Within r²SCAN, La2GeSi3 (Fmmm) is found to have a bare plasma frequency ωpl of 5.02 eV, a vF,rms of 5.70 ×10⁵ m/s, a resistivity–mean free path product (ρλ) of 11.9 ×10⁻¹⁶ Ω m², a minimum plasma energy ħω_p of 3.49 eV, a plasma frequency along the direction where it is highest of 5.89 eV and a product of resistivity and electron mean free path along the most favourable axis of 8.90 ×10⁻¹⁶ Ω m².